Calculated properties

| Compound | Symmetry | System | Functional | E_surf [J m⁻²] |
|---|---|---|---|---|
| hexagonal AgAl | P-6m2 | (11-20) surface plane, 7.4 Å thin film | EAM (force field) | 1.12 |